Calculated properties

Task: estimate the harmonic transition-state theory on r2SCAN+rVV10//rev-vdW-DF2 result for the surface reaction CH3CH2CH2CH2_ads → CH3CH2CHCH2_ads + H_ads on single-crystal Ir(100) (remark: the same calculation in rev-vdW-DF2 missed its lab check on barriers).
Answer: log10(k1/s⁻¹), forward step, T = 200 °C 11.5, log10(k1/s⁻¹), forward step, T = 300 °C 11.7, log10(k1/s⁻¹), forward step, T = 400 °C 11.9 and log10 of the reverse rate constant in s⁻¹ at 300 °C, per site at unit coverages 4.8

Q: What does r2SCAN+rVV10 give for the band of the bend of CH bonded to two C and Ru (mixed with the C-C stretch of CH bonded to two C and Ru; the 2nd highest in wavenumber of 4 such; 2 modes per cell) at the reacting site after the step N-H* + RuCp2 → N-Ru(C5H5)* + CpH on β-Si3N4(0001) with surface densities of 6.0 nm⁻² for NH2 and 6.0 nm⁻² for NH (in-plane cell area of 1.5 nm²) (remark: not checked against measurements; the product may have lower forms)?
A: The IR band intensity per simulation cell (electric field along the surface normal) is 0.3 km/mol.